Simulation summary

[PBEsol] K5PdO2Br (space group No. 123), Cs dopant on a K site (10-fold site), 1 in 20: calculated widest gap near the Fermi level = 0.535 eV, calculated gap between filled and empty levels = 0.535 eV
[HSE06] La2PdCu3Ge4 (space group No. 115), neutral Ge on the Cu site (5-fold site), 30-atom cell: density of states within about 0.4 eV of the Fermi level = 0.304 states/eV per atom
[rVV10] PdZrMoSe6 (space group No. 8), neutral Pd self-interstitial, 27-atom cell, from the pure elements: formation energy = 0.09 eV
[rVV10] InAlS3 (space group No. 12), neutral Al on the In site, 30-atom cell, from the pure elements: formation energy = -1.16 eV